Calculated properties

Al4P2AsSb (space group No. 160); DFT (r2SCAN); a 4.027 angstrom; c lattice constant 39.59 angstrom
Ge (space group No. 164), substitutional Ga impurity (Ga_Ge), substituted fraction x = 1/36; DFT-LDA; calculated energy separation between the highest filled and lowest empty states 0.000 eV
Ni2GeSi (space group Pmc21); SevenNet-0 (machine-learned potential); B_0 148 GPa
GeSi2N4 (space group No. 9), neutral N vacancy defect (Vac_N) (site 2 of 4), 28-atom simulation cell; LAK; cell spin magnetic moment 1 μB; maximum site-projected spin moment 0.163 μB
SrGaAl (space group P-6m2); DFT-LDA (remark: doubtful: it includes the strain energy of another functional's geometry); E_form -0.45 eV/atom
YSc2In2N5 (space group No. 44); DFT (PBE); energy of mixing ΔE_mix (reference states: Sc3In2N5 and Y3In2N5, both in space group Immm) 17.08 meV per atom
beta-Y2Si2O7 (space group C2/m); HSE06@PBE; calculated minimum vertical band gap 6.692 eV
ZrTiGe2Si2 (space group No. 5); PET-MAD-S 1.6 (machine-learned potential); E_form -0.45 eV/atom
SnCdTe2(11-20) (space group No. 166), 8.7 Å slab; DFT (PBEsol); nearest-neighbor distance averaged over all atoms 2.855 angstrom; height difference between the highest and lowest nuclei in the film 7.223 angstrom; min. internuclear distance 2.816 angstrom
Co2NiSi6 (space group No. 164), neutral interstitial H (H_i), 36-site supercell, all Δμ = 0 relative to the elemental phases; DFT (PBE); energy of formation 0.99 eV
IrCoGeSi (space group No. 4); SevenNet-0 (machine-learned potential); V/N 13.8 Å3/atom
C15 SrPd2; DFT (PBE); DOS within ~0.4 eV of E_F 0.441 states/eV per atom